First-principles data

compound  case  functional  remark  smallest bonded O–Zr distance [Å]  distance from O to its farthest bonded Zr neighbor [Å]  O(surface)-Si(adsorbate) bond distance [Å]
monoclinic ZrO$_2$($\bar{1}$11) hydroxylated to 4.5 bridged OH groups/nm²  surface O atom (bonded to 3 Zr, and to Si of the adsorbate; 0.6 Å below the adsorbate-free surface's top heavy atom) beside intact adsorbed Si(nPr)Cl3, coverage 0.75 per nm²  r2SCAN+rVV10  partly dissociated, with a bond stretched by over 18%; at best metastable, as a reacted form is lower; a bond of the surface opens  2.29  2.49  1.74